Calculated properties

Compound & System & Method & Remark & N 1s BE (vs. E$_{vac}$ of the adsorbate-free surface, one-point calibration to experiment) [eV] \\
\hline
(101) face of alpha-cristobalite SiO$_{2}$ carrying 4.9 hydroxyls per square nanometre as single silanols & N atom (in a molecule with no bond to the surface; bonded to N and 2 C; accepting an H bond from O) of intact adsorbed Me2NNH2, coverage 0.61 per nm² & HSE06 ΔSCF on r2SCAN+rVV10 geometries & its lab check passed, but had no case like this & 406.60 \\
bare monoclinic ZrO2(-111) & N atom (in C12H29N3Ta; bonded to C and Ta, and to Zr of the surface) of reacted Ta(NtBu)(NEt2)3 (split into C12H29N3Ta (on O and Zr) and C4H10N (on Zr)), coverage 0.56 per nm² & HSE06 ΔSCF on r2SCAN+rVV10 geometries & its lab check passed, but had no case like this; other products may be lower & 402.27 \\